Mg6NbV2Pb3 in C2/m, monoclinic was studied in GGA-PBEsol, where its lowest optical phonon frequency at Γ (imaginary shown as negative) equals 60.92 cm^-1.